First-principles data

Task: estimate the HSE06 result for Ni4Au2Si7 (C2/m).
Answer: electronic density of states near the Fermi level (within about 0.4 eV) 0.139 states/eV per atom

Q: What does HSE06 give for substitutional iron on the platinum site (site 5 of 7) in Pt7Ag5 (Cm) (on 1 of 21 sublattice sites)?
A: The electronic density of states near the Fermi level (within about 0.4 eV) is 0.465 states/eV per atom, the spin polarisation of the electronic states near the Fermi level is -24.35 % and the largest local spin magnetic moment μ_spin is 3.792 Bohr magnetons.